sapphire (Al2O3), (Hf(Al)–Hf(Al)) defect complex, charge +1, spin 1/2, about D3 symmetry, nucleus: O with 3 Al at 1.85 to 2.00 Å and 1 Hf at 2.01 Å, 2.01 Å from the atom with the most spin, mean of 6 alike
functional: DD-PBE0 on HSE06 geometries
remark: the sign means little, as η is near 1
quadrupole coupling eQVzz/h of ¹⁷O: 2.36 MHz

monoclinic HfO2 (space group P21/c), (Ca(Hf)–Cu(i)) defect complex, charge 0, spin 1/2, about C1 symmetry, nucleus: O with 1 Cu at 1.90 Å, 2 Hf at 2.06 to 2.14 Å and 1 Ca at 2.33 Å, 1.9 Å from the atom with the most spin
functional: r2SCAN on HSE06 geometries
quadrupole coupling eQVzz/h of ¹⁷O: -3.93 MHz
net spin on the atom (in its Voronoi cell): 0.097 electrons

baddeleyite (ZrO2), (Sr(Zr)–V(O)) defect complex, charge +1, spin 1/2, on the O site with 3 Zr at a mean 2.09 Å, about C1 symmetry, nucleus: O with 4 Zr at 2.17 to 2.27 Å, 2.82 Å from the atom with the most spin
functional: r2SCAN on HSE06 geometries
remark: this charge is never the stable one
quadrupole coupling eQVzz/h of ¹⁷O: -0.93 MHz
net spin on the atom (in its Voronoi cell): 0.024 electrons

Hf1 O4 Zr1 (space group Pc), Fe(Hf) defect, polar orthorhombic phase, Hf and Zr in alternate (001) planes, charge +1, spin 5/2, about C1 symmetry, nucleus: O with 1 Fe at 1.88 Å, 1 Hf at 2.11 Å and 1 Zr at 2.23 Å, 1.88 Å from the atom with the most spin
functional: r2SCAN on HSE06 geometries
remark: a lower, rearranged state exists
quadrupole coupling eQVzz/h of ¹⁷O: -4.41 MHz
net spin on the atom (in its Voronoi cell): 0.116 electrons